Calculated properties

We ran r2SCAN meta-GGA on ZnLaScCd (I-4m2) (on the lattice of MgLaScCd) and found that its lowest zone-center optical phonon frequency (negative if imaginary) is 73.18 cm^-1.
We ran DFT (PBEsol) on HfPtNiGa intermetallic (P$\bar{6}$m2, no. 187) and found that its lowest zone-center optical phonon frequency (negative if imaginary) is 79.12 cm^-1, its phonon-limited basal-plane resistivity at 300 K is 18.29 μΩ cm, its c-axis ρ$_{e}$-ph at 300 K is 44.17 μΩ cm, its electron-phonon coupling strength λ is 0.377 and its mean free path of electrons at 300 K is 6.279 nm.
We ran MACE-MPA-0 (machine-learned potential) on Ni2Ru3 (R-3m) and found that its lowest zone-center optical phonon frequency (negative if imaginary) is 69.49 cm^-1.
When the silver copper aluminum selenide AgCuAl$_{2}$Se$_{4}$ (I$\bar{4}$2m, no. 121) is calculated with DFT (PBEsol), the lowest zone-center optical phonon frequency (negative if imaginary) is 51.14 cm^-1.
We ran DFT (PBEsol) on Rh$_{3}$Ir intermetallic (Pm$\bar{3}$m, no. 221) (ε_[001] = -1.5%, uniaxial) and found that its lowest zone-center optical phonon frequency (negative if imaginary) is 159.6 cm^-1.
When Cd$_{3}$SeTe$_{2}$ (P3m1, no. 156) is calculated with DFT (PBEsol), the lowest zone-center optical phonon frequency (negative if imaginary) is 25.76 cm^-1, the average lattice thermal conductivity at 300 K is 4.335 W/(m·K), the lattice thermal conductivity κ$_{⊥}$ (normal to c) at 300 K is 4.263 W/(m·K), the lattice thermal conductivity in the c direction at 300 K is 4.478 W/(m·K) and the orientation-averaged phonon thermal conductivity at 300 K for isotopically pure material is 4.393 W/(m·K).
We ran r2SCAN meta-GGA on MgN$_{2}$Sc$_{4}$Ti$_{2}$Zn (I4/mmm, no. 139) and found that its lowest zone-center optical phonon frequency (negative if imaginary) is 61.41 cm^-1.
When CaTiPt$_{2}$Ga intermetallic (I$\bar{4}$m2, no. 119) is calculated with HSE06 hybrid DFT, the lowest zone-center optical phonon frequency (negative if imaginary) is 95.08 cm^-1.
We ran DFT (PBEsol) on the indium oxide In$_{2}$O$_{3}$ (Pnnm, no. 58) and found that its lowest zone-center optical phonon frequency (negative if imaginary) is -122.5 cm^-1.
We ran DFT (PBEsol) on LuZrN2 (R-3m) and found that its lowest zone-center optical phonon frequency (negative if imaginary) is 144.2 cm^-1, its phonon-limited basal-plane resistivity at 300 K is 12.21 μΩ cm, its c-axis ρ$_{e}$-ph at 300 K is 11.75 μΩ cm, its electron-phonon coupling strength λ is 0.436 and its mean free path of electrons at 300 K is 9.416 nm.
We ran HSEsol on Mo$_{2}$NiGa intermetallic (F$\bar{4}$3m, no. 216) (in the Fe$_{2}$NiGa lattice) and found that its lowest zone-center optical phonon frequency (negative if imaginary) is 253.2 cm^-1.
When CuAg intermetallic (P$\bar{6}$m2, no. 187) (in the PdAg lattice) is calculated with r2SCAN meta-GGA, the lowest zone-center optical phonon frequency (negative if imaginary) is 64.42 cm^-1, the phonon-limited basal-plane resistivity at 300 K is 6.816 μΩ cm, the c-axis ρ$_{e}$-ph at 300 K is 7.594 μΩ cm, the electron-phonon coupling strength λ is 0.472 and the mean free path of electrons at 300 K is 11.90 nm.
When As$_{3}$Be$_{2}$PSn$_{2}$ (C2, no. 5) ((001) in-plane biaxial strain of +3%, no out-of-plane cell relaxation) is calculated with HSE06 hybrid DFT, the lowest zone-center optical phonon frequency (negative if imaginary) is 91.84 cm^-1.
We ran r2SCAN meta-GGA on the sodium strontium lanthanum selenide NaSr$_{2}$LaSe$_{4}$ (P2/m, no. 10) and found that its lowest zone-center optical phonon frequency (negative if imaginary) is 64.18 cm^-1.
We ran HSE06 hybrid DFT on TiTa2C2 (Immm) and found that its lowest zone-center optical phonon frequency (negative if imaginary) is 154.7 cm^-1.
When tetragonal Ag$_{2}$CdI$_{4}$ (I$\bar{4}$2m, no. 121) is calculated with DFT (PBEsol), the lowest zone-center optical phonon frequency (negative if imaginary) is 31.85 cm^-1.
We ran DFT (PBEsol) on spinel CdIn2O4 (Fd-3m) (-0.5% uniaxial strain along [001]) and found that its lowest zone-center optical phonon frequency (negative if imaginary) is 81.28 cm^-1.
We ran HSE06 hybrid DFT on the strontium bismuth oxide Sr$_{2}$Bi$_{2}$O$_{7}$ (Imma, no. 74) and found that its lowest zone-center optical phonon frequency (negative if imaginary) is 54.10 cm^-1.
We ran r2SCAN meta-GGA on the vanadium silicide VSi$_{2}$ (Cmcm, no. 63) and found that its lowest zone-center optical phonon frequency (negative if imaginary) is 162.7 cm^-1.
When Cu$_{2}$Al intermetallic (I4/mmm, no. 139) (in the Au$_{2}$Al lattice) is calculated with vdW-DF3-opt2, the lowest zone-center optical phonon frequency (negative if imaginary) is 73.10 cm^-1.
We ran GFN1-xTB (tight binding) on Al4P3As (Pmm2) and found that its lowest zone-center optical phonon frequency (negative if imaginary) is 80.24 cm^-1.
Experimentally, Si (diamond, Fd-3m) has a thermal conductivity of 1.5 W/(cm K). When open-framework Si (Si24) (Cmcm, no. 63) is calculated with DFT (PBEsol), the lowest zone-center optical phonon frequency (negative if imaginary) is 54.77 cm^-1, the average lattice thermal conductivity at 300 K is 48.82 W/(m·K) and the orientation-averaged phonon thermal conductivity at 300 K for isotopically pure material is 50.31 W/(m·K).
We ran DFT (PBEsol) on Be$_{3}$CdSeTe$_{3}$ (Amm2, no. 38) and found that its lowest zone-center optical phonon frequency (negative if imaginary) is 45.50 cm^-1, its average electronic part of the relative permittivity is 7.554 and its n$_{∞}$ (orientational average) is 2.748.
When BaZn2SiGe (Imm2) is calculated with DFT (PBEsol), the lowest zone-center optical phonon frequency (negative if imaginary) is 39.94 cm^-1, the electron-phonon coupling strength λ is 0.425 and the mean free path of electrons at 300 K is 7.264 nm.